Kr (Fm-3m), +3% (111) biaxial strain by PBEsol+D3(BJ)+SOC → m_e* 0.54 m0 [expt.: unstrained Kr (solid, Fm-3m): electron mass 0.5 m_e (from Wannier series of methyl iodide impurity, impurity absorption spectra)]
Ca1 O3 Zn2 (P3m1) by AM05 → m_e* 0.23 m0
Ba1 Bi2 O6 (C2/c) by DFT (PBEsol) (remark: doubtful: it relaxed to a cell whose proportions differ from the given one's by over 8%) → m_e* 0.43 m0
C7H5Br2NO2 (P-1), -3% strain applied along the [001] axis by rVV10 (remark: doubtful) → m_e* 5.39 m0